* amorphous InGaZnO4, In atom (bonded to 5 O; 2.90 Å from the defect) at interstitial H (charge -1; as H on metal; nearest metals Ga at 1.6 Å, Zn at 1.7 Å, In at 2.9 Å, Zn at 3.0 Å and Zn at 3.5 Å): LAK on r2SCAN geometries (remark: such values missed their lab check, which had only other elements; a learned potential made the glass; usually not the lowest form at this charge; includes a lasting rearrangement of the glass) C_Q(¹¹⁵In) 150 MHz